When randomly placed Zn atoms on Cu sites in Cu (Fm-3m) (12.0 per 100 lattice sites) is calculated with PBEsol, the typical nearest-neighbour Zn–Zn separation is 2.62 Å, the typical interatomic distance from zinc to the closest copper atom is 2.52 Å and the typical nearest-neighbour Cu–Cu separation is 2.52 Å.